First-principles data

* (010)-oriented Cd$_{4}$HgS$_{4}$Te surface [Cm], 8.4 Å slab: HISS (remark: doubtful: it includes the strain energy of another functional's geometry) surface energy γ 0.34 J/m^2
* IrCo4 [I4/mmm], (001) surface, 8.5 Å film: r2SCAN (remark: doubtful: it includes the strain energy of another functional's geometry) surface energy γ 2.41 J/m^2
* (001)-oriented CaCo$_{4}$In$_{6}$ surface [I-42m], 9.5 Å slab: HSE06 (remark: doubtful: it includes the strain energy of another functional's geometry) surface energy γ 1.08 J/m^2
* Sc2CuGa3 [P3m1], (11-20) surface, 8.4 Å film: PET-OMAD-S (machine-learned potential) surface energy γ 1.49 J/m^2